DFT results

With DD-RSH-CAM, we obtain for La on Si's site in Si2CN4 in Aea2 (remark: this charge state isn't settled) a distance from the La atom to its nearest neighbour, N (charge -1) of 2.32 Å, a displacement of the La atom from the lattice site (charge -1) of 0.95 Å, a distance from the La atom to its nearest neighbour, N (charge -3) of 2.19 Å and a displacement of the La atom from the lattice site (charge -3) of 0.96 Å.